[r²SCAN] Ca2LuOsO6 (space group P21/c): E_form = -2.76 eV atom⁻¹